Task: estimate the HSE06 result for CuSnF6 in P-1.
Answer: theoretical highest occupied to lowest unoccupied eigenvalue gap 4.360 eV and maximum atom-resolved spin moment 0.849 μ_B

Task: estimate the PBE result for As substituting for N (site 1 of 3) in Ta2Nb3N5 in C2 (10% As).
Answer: theoretical highest occupied to lowest unoccupied eigenvalue gap 0.000 eV

Task: estimate the PBEsol result for the neutral Hg vacancy (site 2 of 2) in ordered Cd₀.₂₅Hg₀.₇₅Se in P4̄2m, #111 (-0.5% biaxial strain in the (001) plane, 32-atom supercell).
Answer: theoretical highest occupied to lowest unoccupied eigenvalue gap 0.000 eV

Task: estimate the PBE result for a substitutional Ge impurity at the Ga site in ordered In₀.₅Ga₀.₅N in R3m, #160 (1-in-7 replacement).
Answer: theoretical highest occupied to lowest unoccupied eigenvalue gap 0.000 eV